1. orthorhombic Sc2Ti2SiGe (space group Imma): PET-OMAD-S (machine-learned potential) bulk modulus 93 GPa
2. tetragonal K4InBr5 (space group I4/m), sulfur replacing bromine (SBr) (next to 2 In and 4 K), 1 in 20: PBEsol computed widest gap near the Fermi level 2.007 eV, computed gap between filled and empty levels 0.062 eV
3. tetragonal Ca2Pd2Cu4P5 (space group I4/mmm), neutral calcium vacancy (VCa), 26-atom cell, from the pure elements: r2SCAN+SOC defect formation energy 3.24 eV
4. Ti4AlC3 (space group P63/mmc), Ni substituting for Al, 25% Ni: r2SCAN lattice constant a 3.071 Å, lattice constant c 23.18 Å, mean distance from the doped site to its 12 nearest neighbours 2.819 Å, change in volume per atom -1.790 %
5. trigonal TiNi2Si6 (space group P-3m1), scandium replacing titanium (ScTi), 1 in 4: LDA density of states within about 0.4 eV of the Fermi level 0.364 states/eV per atom
6. tetragonal Ca5Zn4Ge (space group P4/mmm), (110) surface plane, 7.6 Å film: HSEsol computed band gap 0.00 eV
7. monoclinic TiSi3C4 (space group Cm): HSE06 volume 10.9 Å³/atom
8. triclinic Cu2CdIn2Se5 (space group P1), neutral selenium vacancy (VSe) (site 5 of 5), 30-atom cell: HSE06 computed widest gap near the Fermi level 1.173 eV, computed gap between filled and empty levels 1.173 eV
9. orthorhombic CaLaPdCu (space group Amm2), yttrium replacing lanthanum (YLa), 1 in 6: r2SCAN density of states within about 0.4 eV of the Fermi level 0.633 states/eV per atom
10. orthorhombic RbLiO (space group Pnma), (010) surface plane, 8.7 Å film: LDA (remark: doubtful: it includes the strain energy of another functional's geometry) surface energy 0.72 J/m2
11. hexagonal V4SnC2Se (space group P-6m2), silicon replacing carbon (Si_C), 1 in 8: HSE06 density of states within about 0.4 eV of the Fermi level 0.372 states/eV per atom
12. Hf₃Zr₃AlBi₂ (space group P6̄2m), neutral Al antisite on the Bi site, 27-atom cell, μi = μi(pure element): HSE06 (remark: doubtful: it includes the strain energy of another functional's geometry) defect formation energy 0.78 eV
13. triclinic Ag2ZnSnS3Te (space group P1), phosphorus replacing sulfur (PS) (site 2 of 2), 1 in 15: r2SCAN computed widest gap near the Fermi level 0.348 eV, computed gap between filled and empty levels 0.000 eV
14. hexagonal V3InC2 (space group P6_3/mmc): r2SCAN density of states within about 0.4 eV of the Fermi level 0.610 states/eV per atom
15. tetragonal Co2NiPd11Sb2 (space group I4/mmm): r2SCAN largest spin moment on one atom 2.351 μB
16. GaAlAsSb (space group Pmc21): HSE06 volume 25.9 Å³/atom
17. AgAl (space group I4mm): r2SCAN density of states within about 0.4 eV of the Fermi level 0.344 states/eV per atom
18. tetragonal Sr2Zn4GeSi3 (space group P-4m2), neutral silicon on the zinc site (SiZn) (site 3 of 3), 30-atom cell: r2SCAN density of states within about 0.4 eV of the Fermi level 0.184 states/eV per atom
19. rocksalt indium(III) phosphide, palladium replacing indium (PdIn), 1 in 16: BLYP density of states within about 0.4 eV of the Fermi level 0.477 states/eV per atom
20. tetragonal SrNi4P2 (space group P4_2/mnm): PET-OMat-S (machine-learned potential) elastic constant C44 89.01 GPa, Poisson's ratio (Hill average) 0.276, longitudinal speed of sound in a polycrystal 5.802 km/s, transverse speed of sound in a polycrystal 3.229 km/s, elastic Debye temperature 447.7 K
21. tetragonal CuInGa4Se8 (space group P-42m), arsenic replacing selenium (AsSe) (next to 1 Cu and 2 Ga), 1 in 16: DD-r2SCANH computed widest gap near the Fermi level 0.577 eV, computed gap between filled and empty levels 0.000 eV
22. BaFeNiP2O8 (space group R3): CHGNet 0.3.0 (machine-learned potential) transverse speed of sound in a polycrystal 2.527 km/s, elastic Debye temperature 359.0 K
23. Zr2AlSi2 (space group C2/c), (010) surface, 10.4 Å film: optB88-vdW work function 3.66 eV
24. cubic Mn2IrSi (space group F-43m): PBEsol+DMFT largest lasting moment of a d shell in the paramagnet 2.950 μB, largest instantaneous moment of a d shell 3.227 μB